Q: What does ωB97M-V//ωB97X-D3(BJ) give for the gas-phase EI fragmentation PtH2 + e⁻ → [PtH]⁺ + H + 2e⁻ (remark: not checked against measurements; spin-contaminated)?
A: The thermochemical onset at 0 K is 12.18 eV.

Q: What does ωB97M-V//ωB97X-D3(BJ) give for the dissociative (e,2e) reaction of gas-phase WClBr leading to neutral WBr and the Cl⁺ ion (remark: not checked against measurements; a ground state's spin is unsure)?
A: The thermochemical onset at 0 K is 17.54 eV.

Task: estimate the B2GP-PLYP-D3(BJ)//ωB97X-D3(BJ) result for the gas-phase dissociative ionization e⁻ + BMe2Et → BMeEt⁺ + CH3 + 2 e⁻ (remark: not checked against measurements).
Answer: thermochemical onset at 0 K 10.21 eV

Q: What does PBE0-D3(BJ)//ωB97X-D3(BJ) give for the gas-phase dissociative electron attachment e⁻ + AlCl(NMe2)2 → AlCl(NMe2)⁻ + NMe2 (remark: not checked against measurements)?
A: The thermochemical onset at 0 K is 2.01 eV.

Q: What does CCSD(T)//ωB97X-D3(BJ) give for ion-pair dissociation of gaseous BrCl into Br⁺ and Cl⁻ by electron impact (remark: not checked against measurements)?
A: The thermochemical onset at 0 K is 10.27 eV.

Task: estimate the ωB97M-V//ωB97X-D3(BJ) result for the gas-phase ion-pair formation e⁻ + SiCl3(NMe2) → SiCl3⁻ + NMe2⁺ + e⁻ (remark: not checked against measurements; a ground state's spin is unsure; the ion is taken intact, though it has a lower isomer).
Answer: thermochemical onset at 0 K 10.01 eV

Task: estimate the PBE0-D3(BJ)//ωB97X-D3(BJ) result for the gas-phase dissociative electron attachment e⁻ + HfCl3(SMe) → HfCl2(SMe)⁻ + Cl (remark: not checked against measurements; a ground state's spin is unsure).
Answer: thermochemical onset at 0 K 4.29 eV

Q: What does r²SCAN-D4//ωB97X-D3(BJ) give for the gas-phase ion-pair formation e⁻ + TaCl4(NEt2) → TaCl4⁻ + NEt2⁺ (rearranged) + e⁻ (remark: not checked against measurements; a ground state's spin is unsure)?
A: The thermochemical onset at 0 K is 6.74 eV.

Q: What does r²SCAN-D4//ωB97X-D3(BJ) give for electron attachment to an isolated GeCl3(OH) molecule with dissociation into neutral GeCl3 and the OH⁻ anion (remark: not checked against measurements)?
A: The thermochemical onset at 0 K is 2.34 eV.

Q: What does CCSD(T)//ωB97X-D3(BJ) give for the electron-attachment-induced fragmentation of vapor-phase NiOCl into NiO⁻ and neutral Cl (remark: not checked against measurements; some of this molecule's thresholds have a large triples correction; a ground state's spin is unsure)?
A: The thermochemical onset at 0 K is 2.12 eV.

Task: estimate the PBE0-D3(BJ)//ωB97X-D3(BJ) result for the gas-phase dissociative electron attachment e⁻ + CoMe(CO) → Co(CO)⁻ + CH3 (remark: not checked against measurements).
Answer: thermochemical onset at 0 K 1.99 eV

Q: What does r²SCAN-D4//ωB97X-D3(BJ) give for the gas-phase dissociative electron attachment e⁻ + pyrrole → C4H4N (SMILES C1=C[N]C=C1) + H⁻ (remark: not checked against measurements)?
A: The thermochemical onset at 0 K is 3.24 eV.